{"formula": "amorphous InGaZnO_x (In/Ga/Zn molar ratio 1/3/6)", "case": "H atom (neighbours Ga at 1.64 Å (which has 4 O), Zn at 1.78 Å (4 O); nearest O at 2.44 and 2.47 Å) at an O vacancy holding one H (charge 0; as H on metal; the missing O was bonded to 1 Ga and 3 Zn; nearest metals Zn at 1.5 Å, Ga at 2.0 Å, Zn at 2.5 Å, Ga at 3.1 Å and Zn at 3.1 Å)", "xc": "r2SCAN", "remark": "not checked against measurements; a learned potential made the glass; this form is never the stable one in HSE06", "isotropic hyperfine constant A_iso of ¹H [MHz]": 17.1, "smallest-magnitude principal value of the ¹H hyperfine tensor [MHz]": 15.4, "A_mid(¹H) (hyperfine principal value of intermediate magnitude) [MHz]": 16.1, "principal ¹H hyperfine coupling constant of greatest magnitude [MHz]": 19.8}
{"formula": "amorphous InGaZnO_x (In/Ga/Zn molar ratio 1/4/1)", "case": "H atom (neighbours Ga at 1.62 Å (which has 3 O), Ga at 1.88 Å (4 O); nearest O at 2.54 and 2.65 Å) at an O vacancy holding one H (charge 0; as H on metal; the missing O was bonded to 3 Ga and 1 Zn; nearest metals Ga at 1.7 Å, Ga at 1.9 Å, Ga at 2.5 Å, Zn at 2.7 Å and Ga at 3.6 Å)", "xc": "HSE06 on r2SCAN geometries", "remark": "not checked against measurements; a learned potential made the glass; it may ionize in a larger cell; this form is never the stable one in HSE06", "isotropic hyperfine constant A_iso of ¹H [MHz]": 8.5, "smallest-magnitude principal value of the ¹H hyperfine tensor [MHz]": 7.3, "A_mid(¹H) (hyperfine principal value of intermediate magnitude) [MHz]": 7.4, "principal ¹H hyperfine coupling constant of greatest magnitude [MHz]": 10.6}
{"formula": "amorphous InGaZnO_x (In/Ga/Zn molar ratio 5/1/6)", "case": "H atom (neighbours In at 1.88 Å (which has 4 O), In at 2.01 Å (5 O), In at 2.15 Å (5 O); nearest O at 2.45 and 2.54 Å) at an O vacancy with one H 3.5 Å away (charge 0; as H on metal; the missing O was bonded to 3 In; the metals nearest to the vacant site are In at 2.0 Å, In at 2.3 Å, In at 2.5 Å, In at 2.8 Å and Zn at 3.4 Å)", "xc": "HSE06 on r2SCAN geometries", "remark": "not checked against measurements; a learned potential made the glass; it may ionize in a larger cell; this form is never the stable one in HSE06", "isotropic hyperfine constant A_iso of ¹H [MHz]": 18.7, "smallest-magnitude principal value of the ¹H hyperfine tensor [MHz]": 17.5, "A_mid(¹H) (hyperfine principal value of intermediate magnitude) [MHz]": 17.8, "principal ¹H hyperfine coupling constant of greatest magnitude [MHz]": 20.8}
{"formula": "In-Ga-O in the amorphous phase (In:Ga at. ratio 1:2)", "case": "H atom (neighbours Ga at 1.54 Å (which has 3 O), Ga at 2.08 Å (4 O); nearest O at 2.28 and 2.47 Å) at an O vacancy with one H 3.7 Å away (charge 0; as H on metal; the missing O was bonded to 3 Ga; the metals nearest to the vacant site are Ga at 1.7 Å, In at 2.2 Å, In at 2.3 Å, In at 3.0 Å and Ga at 3.4 Å)", "xc": "HSE06 on r2SCAN geometries", "remark": "not checked against measurements; a learned potential made the glass; this form is never the stable one in HSE06", "isotropic hyperfine constant A_iso of ¹H [MHz]": 8.7, "smallest-magnitude principal value of the ¹H hyperfine tensor [MHz]": 7.0, "A_mid(¹H) (hyperfine principal value of intermediate magnitude) [MHz]": 7.8, "principal ¹H hyperfine coupling constant of greatest magnitude [MHz]": 11.1}
{"formula": "amorphous InGaZnO_x (In/Ga/Zn molar ratio 2/3/1)", "case": "H atom (neighbours Ga at 1.62 Å (which has 3 O), Ga at 1.98 Å (4 O); nearest O at 2.58 and 2.62 Å) at an O vacancy holding one H (charge 0; as H on metal; the missing O was bonded to 1 In and 2 Ga; nearest metals Ga at 1.8 Å, Ga at 2.0 Å, In at 2.5 Å, In at 2.6 Å and Ga at 3.5 Å)", "xc": "LAK on r2SCAN geometries", "remark": "not checked against measurements; a learned potential made the glass; it may ionize in a larger cell; this form is never the stable one in HSE06", "isotropic hyperfine constant A_iso of ¹H [MHz]": 15.3, "smallest-magnitude principal value of the ¹H hyperfine tensor [MHz]": 12.7, "A_mid(¹H) (hyperfine principal value of intermediate magnitude) [MHz]": 13.0, "principal ¹H hyperfine coupling constant of greatest magnitude [MHz]": 20.2}
{"formula": "In-Zn-O in the amorphous phase (In:Zn at. ratio 1:5)", "case": "H atom (neighbours Zn at 1.75 Å (which has 2 O), Zn at 1.87 Å (3 O); nearest O at 2.94 and 3.02 Å) at an O vacancy holding one H (charge 0; as H on metal; the missing O was bonded to 1 In and 3 Zn; nearest metals Zn at 1.7 Å, Zn at 2.0 Å, Zn at 2.2 Å, In at 2.7 Å and Zn at 3.2 Å)", "xc": "LAK on r2SCAN geometries", "remark": "not checked against measurements; a learned potential made the glass", "isotropic hyperfine constant A_iso of ¹H [MHz]": 118, "smallest-magnitude principal value of the ¹H hyperfine tensor [MHz]": 115, "A_mid(¹H) (hyperfine principal value of intermediate magnitude) [MHz]": 116, "principal ¹H hyperfine coupling constant of greatest magnitude [MHz]": 123}
{"formula": "amorphous InGaZnO_x (In/Ga/Zn molar ratio 1/1/4)", "case": "H atom (neighbours Zn at 1.64 Å (which has 3 O), In at 2.13 Å (6 O); nearest O at 2.60 and 2.65 Å) at an O vacancy with one H 2.3 Å away (charge 0; as H on metal; the missing O was bonded to 1 In and 3 Zn; the metals nearest to the vacant site are Zn at 1.7 Å, Zn at 1.8 Å, Zn at 1.8 Å, In at 2.3 Å and Ga at 3.6 Å)", "xc": "HSE06 on r2SCAN geometries", "remark": "not checked against measurements; a learned potential made the glass; it may ionize in a larger cell; this form is never the stable one in HSE06", "isotropic hyperfine constant A_iso of ¹H [MHz]": 134, "smallest-magnitude principal value of the ¹H hyperfine tensor [MHz]": 130, "A_mid(¹H) (hyperfine principal value of intermediate magnitude) [MHz]": 133, "principal ¹H hyperfine coupling constant of greatest magnitude [MHz]": 137}
{"formula": "Ga-Zn-O in the amorphous phase (Ga:Zn at. ratio 1:5)", "case": "H atom (neighbours Ga at 1.61 Å (which has 3 O), Zn at 1.92 Å (3 O); nearest O at 2.77 and 2.78 Å) at an O vacancy holding one H (charge 0; as H on metal; the missing O was bonded to 2 Ga and 1 Zn; nearest metals Ga at 1.7 Å, Zn at 2.0 Å, Ga at 2.9 Å, Zn at 3.0 Å and Zn at 3.3 Å)", "xc": "HSE06 on r2SCAN geometries", "remark": "not checked against measurements; a learned potential made the glass; it may ionize in a larger cell; this form is never the stable one in HSE06", "isotropic hyperfine constant A_iso of ¹H [MHz]": 16.3, "smallest-magnitude principal value of the ¹H hyperfine tensor [MHz]": 14.0, "A_mid(¹H) (hyperfine principal value of intermediate magnitude) [MHz]": 14.3, "principal ¹H hyperfine coupling constant of greatest magnitude [MHz]": 20.4}
{"formula": "Ga-Zn-O in the amorphous phase (Ga:Zn at. ratio 1:2)", "case": "H that isn't a hydroxyl's at an O vacancy holding one H (charge 0; with one electron trapped on metals)", "xc": "HSE06 on r2SCAN geometries", "remark": "not checked against measurements; a learned potential made the glass; such forms are almost never the stable ones; some sites may ionize in a larger cell; some sites aren't minima in HSE06", "isotropic ¹H hyperfine coupling, mean over the 7 sites where it's bonded to 2 Zn [MHz]": 96}
{"formula": "amorphous InGaZnO_x (In/Ga/Zn molar ratio 1/1/2)", "case": "H atom (neighbours Ga at 1.69 Å (which has 3 O), Zn at 1.85 Å (3 O), Zn at 1.92 Å (3 O); nearest O at 2.55 and 2.73 Å) at an O vacancy with one H 3.4 Å away (charge 0; as H on metal; the missing O was bonded to 1 Ga and 3 Zn; the metals nearest to the vacant site are Zn at 1.8 Å, Ga at 1.8 Å, Zn at 2.9 Å, Zn at 3.4 Å and Zn at 3.4 Å)", "xc": "r2SCAN", "remark": "not checked against measurements; a learned potential made the glass; this form is never the stable one in HSE06", "isotropic hyperfine constant A_iso of ¹H [MHz]": 3.8, "smallest-magnitude principal value of the ¹H hyperfine tensor [MHz]": 2.5, "A_mid(¹H) (hyperfine principal value of intermediate magnitude) [MHz]": 2.9, "principal ¹H hyperfine coupling constant of greatest magnitude [MHz]": 6.0}
{"formula": "low-density amorphous InGaZnO4 (5.24 g/cm³)", "case": "H atom (neighbours Zn at 1.57 Å (which has 2 O), In at 2.08 Å (4 O); nearest O at 2.75 and 2.81 Å) at an O vacancy with one H 3.8 Å away (charge 0; as H on metal; the missing O was bonded to 1 In and 2 Zn; the metals nearest to the vacant site are Zn at 1.8 Å, In at 1.9 Å, Zn at 2.1 Å, Zn at 2.5 Å and Zn at 3.2 Å)", "xc": "r2SCAN", "remark": "not checked against measurements; a learned potential made the glass; this form is never the stable one in HSE06", "isotropic hyperfine constant A_iso of ¹H [MHz]": 4.8, "smallest-magnitude principal value of the ¹H hyperfine tensor [MHz]": 4.0, "A_mid(¹H) (hyperfine principal value of intermediate magnitude) [MHz]": 4.4, "principal ¹H hyperfine coupling constant of greatest magnitude [MHz]": 6.1}
{"formula": "amorphous InGaZnO_x (In/Ga/Zn molar ratio 1/2/1)", "case": "H atom (neighbours In at 1.79 Å (which has 5 O), Ga at 2.02 Å (5 O), Zn at 2.04 Å (4 O); nearest O at 2.37 and 2.41 Å) at an O vacancy with one H 3.8 Å away (charge 0; as H on metal; the missing O was bonded to 1 In and 2 Ga; the metals nearest to the vacant site are In at 1.5 Å, Ga at 1.8 Å, Zn at 2.3 Å, Ga at 2.8 Å and Zn at 3.7 Å)", "xc": "r2SCAN", "remark": "not checked against measurements; a learned potential made the glass; this form is never the stable one in HSE06", "isotropic hyperfine constant A_iso of ¹H [MHz]": 24.1, "smallest-magnitude principal value of the ¹H hyperfine tensor [MHz]": 23.2, "A_mid(¹H) (hyperfine principal value of intermediate magnitude) [MHz]": 23.5, "principal ¹H hyperfine coupling constant of greatest magnitude [MHz]": 25.7}